Task: estimate the DFT (PBEsol) result for Al3In4Sb6As in R3m, rhombohedral.
Answer: cell volume per atom 31.3 Å3/atom

Q: What does DFT (PBEsol) give for ordered Ba0.5Ca0.5S in R-3m, rhombohedral?
A: The cell volume per atom is 26.8 Å3/atom.

Task: estimate the r2SCAN meta-GGA result for ZrCaN2 in R-3m, rhombohedral (pressure: 3 GPa).
Answer: cell volume per atom 13.1 Å3/atom

Q: What does PET-OMat-S (machine-learned potential) give for Sn2AuPd3 in P-3m1, trigonal?
A: The cell volume per atom is 17.8 Å3/atom.